First-principles data

* hydroxylated α-cristobalite SiO2(101) with 4.9 single silanols per nm², reaction O-Mn(iPr-amd)* + NH3 → O-Mn(NH2)* + HiPr-amd (co-reactant's ligand exchange; following O-H* + Mn(iPr-amd)2 → O-Mn(iPr-amd)* + HiPr-amd; the grafted Mn is bonded to one O and one OH of the surface; iPr-amd = N,N'-diisopropylacetamidinato), 1.63 nm² cell: RPBE//r²SCAN+rVV10 (remark: r2SCAN+rVV10 missed its lab check on barriers; a barrierless path may exist) activation barrier (from the adsorbed state) 0.97 eV, transition-state energy (relative to the separated reactants) 0.43 eV, reverse barrier (from the adsorbed products) 0.09 eV